third intermediate in the aqueous cleavage of the Ti-N bond of Ti(OOH)(OH)2-NHTi(OH)3 (a cluster model of titanium nitride in peroxide) by H2O2 (keeping its O-O bond), 3 further explicit waters, etchant at 1 mol/L, a path on which the metal first binds the new group; at this point: with the bond whole and a new group other than water on the metal
functional: ωB97M-V/SMD//B3LYP-D4
Ti-N Wiberg bond order (bond to the leaving group): 0.47
intrinsic atomic orbital charge on the central Ti: 1.40 e
intrinsic atomic orbital charge on the leaving N: -0.95 e

third intermediate in the aqueous cleavage of the Ti-N bond of Ti(NH2)3-NHTi(NH2)3 (a cluster model of a nitrogen-rich nitride of Ti) by HO2⁻ (keeping its O-O bond), 3 further explicit waters, etchant at 1 mol/L, a path on which the metal first binds the new group; at this point: with the bond whole and a new group other than water on the metal
functional: ωB97M-V/SMD//B3LYP-D4
Ti-N Wiberg bond order (bond to the leaving group): 0.50
intrinsic atomic orbital charge on the central Ti: 1.30 e
intrinsic atomic orbital charge on the leaving N: -0.94 e

transition state in the aqueous cleavage of the Ti-N bond of TiF3-NHTi(OH)3 (a cluster model of the oxidised surface of a nitride of Ti) by acid hydrolysis with H3O⁺, 3 further explicit waters, etchant at 1 mol/L, hydrolysis; at this point: Ti-N breaks and H transfer
functional: ωB97M-V/SMD//B3LYP-D4
Ti-N Wiberg bond order (bond to the leaving group): 0.11
intrinsic atomic orbital charge on the central Ti: 1.60 e
intrinsic atomic orbital charge on the leaving N: -0.84 e

second transition state in the aqueous cleavage of the Ti-N bond of Ti(OH)3-NHTi(OH)3 (a cluster model of the oxidised surface of a nitride of Ti) by HO2⁻ (keeping its O-O bond), 3 further explicit waters, etchant at 1 mol/L, a path on which the metal first binds the new group; at this point: H transfer
functional: ωB97M-V/SMD//B3LYP-D4
Ti-N Wiberg bond order (bond to the leaving group): 0.50
intrinsic atomic orbital charge on the central Ti: 1.37 e
intrinsic atomic orbital charge on the leaving N: -0.96 e